[WC] intermetallic AlCoPtNi [Pmmm]: electronic DOS in a window of about ±0.2 eV centered on the Fermi energy = 1.028 states/eV per atom, average Fermi velocity = 2.362 10⁵ m/s, spin polarization near EF = -56.56 %, highest spin magnetic moment among all atomic sites = 1.233 μB
[PET-OMat-S (machine-learned potential)] Ga2Al2N3Sb [P3m1]: V/N = 14.9 Å3/atom
[PW91] molybdenum nitride MoN2 [P6_3/mmc]: calculated Eg (direct) = 1.223 eV
[DFT (PBEsol)] indium aluminum nitride In4AlN5 [R3m]: density = 6.381 g/cm^3, mean nearest-neighbour (NN) spacing = 2.072 Å, unit-cell parameter a = 3.438 Å, c-axis lattice parameter = 42.43 Å, N-site bond length averaged over the 4 nearest neighbours = 2.113 Å
[HSE06@PBE] Ga2SeS [P-6m2], -1.6% [11-20] uniaxial strain: calculated Eg (direct) = 1.923 eV
[DFT (PBE)] Ag2Ga2SeSTe2, sheet, on the lattice of In2Ga2SeSTe2: mean nearest-neighbour (NN) spacing = 2.411 Å, thickness excluding van der Waals radii = 4.090 Å, Ag-site bond length averaged over the 4 nearest neighbours = 2.681 Å
[rSCAN] HgSiNP [P3m1], +1.5% [11-20] uniaxial strain, lateral dimensions fixed: elastic strain energy = 1.850 meV atom⁻¹, uniaxial stress (+ tensile, − compressive) = 2.305 GPa
[vdW-DF2] CuSbI4 [P2/m] (remark: doubtful): reciprocal of the direction-averaged inverse hole effective mass = 1.089 m_e